Q: What does r2SCAN give for Rb$_{2}$Pd$_{3}$Se$_{4}$ (Fddd)?
A: The mass per unit volume is 5.43 g/cm^3, the formation energy ΔE$_{cp}$ relative to the most competing phases is -67 meV atom⁻¹ and the atomization energy per atom is 3.49 eV atom⁻¹.